r2SCAN+rVV10 with HSE06 band edges run on Sr4Se3S [No. 123], substitutional Ho impurity at the Sr site (Ho_Sr), Wyck. 1a, frac. coords. 0 0 0 (remark: further charges may be stable) finished: N_unpaired (excluding 4f, q = +1) = 0.00, N_unpaired (excluding 4f, q = 0) = 1
PBE0 run on α-alumina, substitutional C impurity at the Al site complexed with a substitutional C impurity at the Al site (C_Al–C_Al) (remark: C_Al–C_Al(-4) may not be converged; C_Al–C_Al(-6) may not be converged) finished: transition level ε(−6/−4) measured from the VBM = 7.31 eV
r²SCAN run on NdCo12B6(02-21) surface [No. 166], 2 Co termination above Co2B and, on the other side, Nd termination above 2 Co finished: mean surface energy γ = 2.41 J/m², mean direction-averaged surface stress (tensile positive) = 2.0 N/m
HSE06 run on BiAsO3 [No. 14] finished: calculated energy band gap of an isolated layer = 4.80 eV
r2SCAN with HSE06 band edges run on yttrium oxytungstate (Y2WO6) [No. 19], substitutional F impurity at the O site (F_O), Wyck. 4a, frac. coords. 0.08 0.84 0.03 finished: E_ZPL (hole capture, initial charge 0) = 4.10 eV, Franck-Condon shift dFC for capture of a hole by a center of charge 0 = 0.97 eV, mean phonon energy of the q → q + 1 hole-capture transition with q = 0 = 81 meV, lower bound on the Huang–Rhys factor S for hole capture in charge state 0 = 12.0, crossing-point barrier for nonradiative multiphonon hole capture by the center in charge state 0 = 2.52 eV, emission peak energy for radiative hole capture in charge state 0 = 3.13 eV
r²SCAN run on Ga2GeS(001) surface [No. 122], half a plane of Ga termination above GeS finished: E_CBM − ESS (lowest unoccupied surface state) = 0.15 eV, isotropic surface stress f (tensile positive) = 0.2 N/m
r2SCAN with HSE06 band edges run on HfZrO4 [P21], Ce on Zr's site, in the growth that favours it most finished: defect formation energy with EF halfway between the VBM and CBM = 0.61 eV
r²SCAN run on SrZn2N2(10-10) surface [No. 164], half a plane of Sr termination above ZnN, from the bulk band edges (remark: The ionisation energy lies outside the usual range, so it may be wrong) finished: EA = 0.67 eV
r2SCAN with HSE06 band edges run on MgCdSi2P4 [I-4], O on P's site, in the growth that favours it most finished: defect formation energy at the valence band maximum (q = +1) = 1.29 eV, defect formation energy at the valence band maximum (q = 0) = 2.54 eV, defect formation energy at the valence band maximum (q = -1) = 4.06 eV, defect formation energy at the valence band maximum (q = -2) = 6.77 eV
HSE06 run on Ga2SbP [No. 122], substitutional Mg impurity at the Ga site (Mg_Ga) finished: transition level ε(−1/0) measured from the VBM = 0.03 eV, transition level ε(−1/0) measured down from the CBM = 1.57 eV
r2SCAN+rVV10 run on AgCuZnSiTe4 [I-4], (110) surface, ending in half a plane of AgCuTe2 over Te finished: isotropic surface stress f (tensile positive) = 0.7 N/m
r²SCAN run on Sc6Mg3O(01-12) surface [No. 166], 2 Mg termination above Sc finished: WF = 3.15 eV